Simulation summary

formula; space group; system; theory; result
Ca4(CN2)N2; Pnma, #62; (101) facet, Ca termination above N, N (out of CN), Ca, C (out of CN) and N, from the bulk band edges; HSE06; electron affinity 0.37 eV
double perovskite Ba2ScSbO6; -; W-on-Sb substitution; HSE06; "transition level above valence band (+1/0) 3.62 eV; transition level below conduction band (+1/0) 1.72 eV; transition level above valence band (0/-1) 4.12 eV; transition level below conduction band (0/-1) 1.22 eV; transition level above valence band (-1/-2) 4.62 eV; transition level below conduction band (-1/-2) 0.73 eV"
Lu2O2(O2); C2/m; (11-1) surface, ending in O over O and Lu; r2SCAN; surface energy 1.07 J/m2
BaZn2Si2O7; Cmcm; N on O's site, site 8g at 0.19 0.97 0.25; r2SCAN with HSE06 band edges; "transition level above valence band (+1/0) 0.85 eV; transition level below conduction band (+1/0) 4.42 eV; transition level above valence band (0/-1) 2.44 eV; transition level below conduction band (0/-1) 2.83 eV"